DFT results

CaGa2 [P63/mmc, hexagonal] by r²SCAN → average Bader charge of Ca 1.33 e, average Bader charge of Ga -0.66 e
CsCuAlF6 [Pnma] by r²SCAN → electron DOS mass mde 9.5 m0, conduction band effective density of states Nc at room temperature 7.3e+20 per cm³, energy offset of the next same-spin conduction band 0.00 eV, hole effective mass 13 m0, DOS effective mass m*_DOS (holes) 12 m0, effective density of states in the valence band at room temperature 1e+21 per cm³
Li6CuB4O10 [P1, triclinic] by r²SCAN+U → magnetic moment per atom 0.05 μ_B/atom
CuInZrS3 [P21/m, monoclinic] by r²SCAN → ratio of bulk modulus to shear modulus 1.76, longitudinal sound velocity 3.95 km/s, S-wave velocity VS 2.25 km/s, average speed of sound 2.50 km/s, characteristic Debye temperature Θ 265 K, minimal lattice thermal conductivity (k_min) 0.60 W/mK
Hf5NbMn6 [Immm, orthorhombic] by r²SCAN → atomic volume 17.7 A^3/atom
Y2CSb [R-3m, rhombohedral] by r²SCAN → worst-axis ρ0λ 262 ×10⁻¹⁶ Ω m²
Pd5Pt5Au2 [P-1, triclinic] by r²SCAN → gold site moment 0.05 μ_B
Na3Pb2NpS6 [C2/m, monoclinic] by r²SCAN shifted to the HSE06 gap → long-wavelength index of refraction 2.67, electronic contribution to the dielectric constant 7.14, n(589 nm) 2.84, optical anisotropy Δn in the long-wavelength limit 0.383, birefringence at 589 nm 0.390, threshold energy for direct absorption of 1 per micrometer 1.35 eV
Hf2NiPt5 [Pbam] by r²SCAN → lightness (L*) 80, colour parameter a* 3, yellowness (b*) -2, chroma (C*ab) 3
Zr5Pt [Cmmm, orthorhombic] by r²SCAN → interband contribution to ε2 at 0.5 eV 104, interband contribution to ε2 at 0.75 eV 81, interband contribution to ε2 at 1 eV 56, interband contribution to ε2 at 1.25 eV 42, interband contribution to ε2 at 1.5 eV 30, interband contribution to ε2 at 2 eV 20
Ta2Se2S [P21/m, monoclinic] by HSE06 → calculated band gap 0.00 eV
CoSn2O5 [Cmcm, orthorhombic] by r²SCAN+U → ratio of bulk modulus to shear modulus 2.59, longitudinal sound velocity 6.39 km/s, S-wave velocity VS 3.23 km/s, average speed of sound 3.62 km/s, characteristic Debye temperature Θ 457 K, minimal lattice thermal conductivity (k_min) 1.3 W/mK
Ca3Mn2WO9 [P21/c, monoclinic] by HSE06 → calculated band gap 1.20 eV
Rb3FeSe4 [C2, monoclinic] by r²SCAN+rVV10 → magnetic moment per atom 0.00 μ_B/atom
CaIn5 [Immm] by r²SCAN → unscreened intraband plasma energy 6.48 eV, minimum unscreened plasma energy over polarizations 6.25 eV, first (lowest) plasmon energy 11.33 eV, localized surface plasmon resonance quality factor −ε1/ε2 at 633 nm 1.7, total solar absorptance of an opaque surface 17 %, visible light transmittance of a 10 nm film 17 %
CsAuBr6 [P-1, triclinic] by r²SCAN+rVV10 → compression modulus 13 GPa